Simulation summary

1. ScBi2AlGaN5 (space group Cm): hybrid DFT (HSE06) calculated band gap 0.5 eV
2. Fe5Tl (space group P4/mmm): optPBE-vdW calculated band gap 0.0 eV
3. Au2ScInS4 (space group P2221): CAM-B3LYP calculated band gap 4.7 eV
4. Ca2GeSe4 (space group Cmmm): AM05 calculated band gap 0.0 eV
5. Cd6SiO8 (space group Fm-3m), pressurized to 2 GPa: HSE12s calculated band gap 1.7 eV
6. TiCo2IrSi5 (space group P3m1): hybrid DFT (HSE06) calculated band gap 0.0 eV
7. AlZrSc5Sn (space group Amm2), same cell size and shape as MgZrSc5Sn: hybrid DFT (HSE06) calculated band gap 0.0 eV
8. cadmium pyrotantalate (space group C2/m): WC calculated band gap 3.1 eV; vs measured: Cd2Ta2O7 (Fd-3m): band gap 3.35 eV